rev-vdW-DF2 gives the band of the antisymmetric C-H stretch of CH3 bonded to Ga (4 modes per cell) at the reacting site after the step Hf-O-H* + GaMe3 → Hf-O-GaMe2* + CH4 (earlier: HfCl4 binds at O-H and loses Cl as HCl, then H2O replaces the grafted group's Cl with OH, releasing HCl (three times)) on α-cristobalite SiO2(101) surface with 4.9 single silanol groups per nm² (cell covering 1.6 square nanometres) (remark: the product may have lower forms) a mean length of the stretching bonds of 1.101 Å.